Calculated properties

Task: estimate the RPBE result for hexagonal BaIn2P2 in P6_3/mmc, No. 194.
Answer: C44 25.75 GPa, polycrystalline Poisson's ratio ν (Hill average) 0.227, longitudinal wave velocity of the polycrystalline aggregate 4.113 km/s, transverse sound velocity vt of the polycrystalline aggregate 2.446 km/s and Debye temperature derived from elastic moduli 259.7 K

Q: What does PBE+D3(BJ) give for tetragonal ZnSnO2 in P4mm, No. 99 (remark: doubtful)?
A: The me* is 0.32 m_0.

Task: estimate the LDA result for Fe5Co3Mn2 in P4/mmm.
Answer: mass density 9.058 g/cm^3, average nearest-neighbor distance ⟨dNN⟩ 2.373 Å, lattice constant a 2.722 Å, unit-cell edge length c 14.00 Å and Mn-site bond length averaged over the 14 nearest neighbours 2.532 Å

Task: estimate the r²SCAN result for yellow TlI.
Answer: Tm 538.3 K
Measurements on TlI (Cmcm) find a melting point of 440 °C, or 713 K.